Simulation summary

At the WC+SOC level, Rh3Sn in Pm-3m shows a density of states within about 0.4 eV of the Fermi energy of 1.119 states/eV per atom.

According to MACE-MPA-0 (machine-learned potential), PdTl2Cl6 in Fm-3m has a polycrystalline P-wave velocity of 2.172 km/s, a S-wave velocity of the polycrystalline material of 1.121 km/s and a Debye temperature from elastic wave velocities of 123.5 K.

According to r²SCAN, a (11-20) film of NaAcTe2 (about 9 Å thick ({110} on the underlying cubic axes), with Bi for the outermost Ac) has a VBM depth below vacuum of 5.25 eV.

At the LDA level, GeSi7C7Sn in Cm shows a density of states within about 0.4 eV of the Fermi energy of 0.078 states/eV per atom.

According to HSE12s, Ti6ZnAs2 in P-62m has a computed band gap E_g of 0.00 eV.

According to r²SCAN, Hf3S5Te in P31m (remark: doubtful: it includes the strain energy of another functional's geometry) has a ΔH_f of -1.69 eV/atom.

According to PBEsol, SnGe3Se3Te in Cm has a frequency of the lowest Γ-point optical mode (negative values denote imaginary frequencies) of 38.81 cm^-1.

According to PBEsol, YZr2Zn in P4mm has a bulk modulus B_0 of 78 GPa.

According to r²SCAN, a neutral missing O atom (V(O)) (site 2 of 2) in CaTi4O8 in R-3m (simulation box of 26 atoms) has an average displacement of first-nearest-neighbor atoms away from the defect site of 0.033 angstrom and a maximum atomic displacement in the host lattice of 0.235 angstrom.

According to MACE-MPA-0 (machine-learned potential), YVGe in P4/nmm has a ΔH_f of -0.54 eV/atom.

According to PET-OMat-S (machine-learned potential), the (0 0 1) Fe5Al6 surface in Immm (17.7 Å slab) has a surface energy σ of 1.79 J m-2.

According to HSE06, the (0 1 0) CoNi2Se4 surface in C2/m (7.2 Å slab) has a workfunction of 5.15 eV.

At the PBEsol level, PbF3 in I4/mmm shows an average volume per atom of 22.4 Å³/atom.

According to HSE06, the (100) surface of Pd4Ni5 in I4/mmm (7.8 Å film) has a total magnetic moment per atom of 0.68 μB/atom.

According to TASK, the (1 1 0) CsBeCl3 surface in C2/m (7.0 Å slab) (remark: doubtful: the result may have an error that comes from the set-up or the analysis) has a computed direct band gap of 6.984 eV.

At the PBEsol level, the (1 0 1) LaRu2Sb2 surface in I4/mmm (8.2 Å slab) shows a surface energy σ of 1.40 J m-2.

According to rVV10, a neutral missing I atom (Va(I)) in NbVI6 in P-31m (pure-element reservoirs, 24-atom supercell) has a formation energy of 2.36 eV.

According to WC, the (100) surface of Ru2PtGa3 in Cmmm (8.4 Å film) has a workfunction of 4.92 eV.

According to HSE06, OsRu2Pd4 in C2/m has a ΔH_f of 0.18 eV/atom.

According to r2SCAN+D3(BJ)-ATM, Ge substituting for B (site 2 of 2) in CuB4O7 in Cmcm (1 in 16) (remark: doubtful: it includes the strain energy of another functional's geometry) has an energy of substitution of 4.00 eV.

According to HSE06, Ga substituting for Si (6-fold site) in ZrNi6Si4 in P-6m2 (1 in 12) has an energy of substitution of 0.61 eV.

At the r²SCAN level, the (1 1 0) Zr2Pt2GaSb surface in I-42d (8.8 Å slab) shows a workfunction of 3.98 eV.

At the MS1 level, K2YScTe8 in P422 shows a ΔH_f of -0.98 eV/atom.

At the rVV10 level, a two-dimensional structure of LaH2I in R-3m (1 monolayer) shows an electron effective mass m* of 1.52 m_0.

According to PBEsol, the (0 1 0) Ca2GaAl2 surface in C2/m (8.9 Å slab) has a surface energy σ of 0.95 J m-2.

At the r²SCAN level, a Sb dopant on a S site (Sb(S)) in Ag2Al2STe3 in C2 (1 out of 6) shows a total magnetic moment per cell of 1 Bohr magnetons and a maximum atom-resolved spin moment of 0.236 Bohr magnetons.

At the HSE06 level, the (0 1 0) Cu2I3 surface in Cc (12.3 Å slab) shows a workfunction of 6.36 eV.

At the r²SCAN level, Cu2Rh2Al7 in C2/m shows a mean separation ⟨d⟩ between rhodium and its 10 closest neighbors of 2.647 angstrom.

At the SevenNet-0 (machine-learned potential) level, Ga3Al2P3Sb2 in Imm2 shows a ΔH_f of -0.34 eV/atom.

According to r²SCAN, the (11-20) La2BiTe surface in R-3m (9.2 Å slab) has a density of states within about 0.2 eV of the Fermi energy of 0.578 states/eV per atom.

At the WC level, Ni substituting for Cr in NaCrSe2 in P-3m1 (1 in 9) (remark: doubtful: it includes the strain energy of another functional's geometry) shows an energy of substitution of 1.44 eV.

At the r²SCAN level, a neutral Nb-on-Ti antisite (Nb(Ti)) in Ti2NbPd in P4/mmm (simulation box of 32 atoms) shows a density of states within about 0.4 eV of the Fermi energy of 0.912 states/eV per atom.